Computed values

rev-vdW-DF2 gives WMoS4 in P-6m2 (P-6m2-type order, 50% pairs of dissimilar atoms) a mean atomic volume of 18.0 A^3/atom.
LDA+U predicts that P2-sodium cobalt oxide has a mean atomic volume of 9.0 A^3/atom.
r²SCAN predicts that ZnGa2Se4 in Fd-3m (-4.5% uniaxial strain along [110]) has a mean atomic volume of 21.5 A^3/atom.
GGA-PBEsol predicts that Cd2GeSe4 in Ama2 (remark: doubtful: it relaxed to a cell whose proportions differ from the given one's by over 8%) has a mean atomic volume of 26.7 A^3/atom.
GGA-PBEsol predicts that NaInHfF6 in P312 (+1% biaxial strain in the (10-10) plane) has a mean atomic volume of 18.3 A^3/atom.
BEEF-vdW gives Pb2In2S3Po2 in P-3m1 ((0001) in-plane biaxial strain of +0.8%) a mean atomic volume of 30.7 A^3/atom.
HSE06 predicts that Ta2Nb3 in I4/mmm has a mean atomic volume of 17.9 A^3/atom.
SCAN predicts that W2RuPt in P4/mmm has a mean atomic volume of 14.6 A^3/atom.
GGA-PBEsol predicts that Hf6SnBi2 in P-62m has a mean atomic volume of 22.3 A^3/atom.
r²SCAN gives SnGeSi6 in I-4 (+2.4% biaxial strain in the (100) plane) a mean atomic volume of 22.6 A^3/atom.
PET-MAD-S 1.6 (machine-learned potential) gives MgLaIrGe2 in I-4m2 (ε_[001] = +3.6%, uniaxial) a mean atomic volume of 19.8 A^3/atom.
SevenNet-l3i5 (machine-learned potential) predicts that Rh2CoGe in I4/mmm has a mean atomic volume of 13.5 A^3/atom.
optB88-vdW gives KNCO in R3m a mean atomic volume of 19.5 A^3/atom.
PET-MAD-S 1.6 (machine-learned potential) predicts that Li2Au2SeS in C2/m ((010) in-plane biaxial strain of +0.5%) has a mean atomic volume of 23.7 A^3/atom.
rev-vdW-DF2 gives C2F6Se in P21/m (at 3 gigapascals) a mean atomic volume of 12.4 A^3/atom.
PET-OMat-S (machine-learned potential) predicts that Zr2AuAl3 in R-3m has a mean atomic volume of 17.9 A^3/atom.